Crystal, System, Method, Remark, Energy of the activated complex relative to the reactant in the gas phase [eV], "Transition-state destabilisation relative to the clean surface, both energies referenced to the gas (positive = less stable) [eV]"
MoCl4* → MoCl3* + Cl* on Mo(321) already carrying 7.2 × 10¹⁴ CH3/cm², supercell area of 1.11 nm², r2SCAN+rVV10//rev-vdW-DF2, "the same calculation in rev-vdW-DF2 missed its lab check on clean surfaces' barriers; the saddle has no imaginary mode on a rigid slab; the layer rearranges into a higher form than its reference, and a lower one may exist; the search may have missed a lower arrangement of the layer", -2.75, 3.41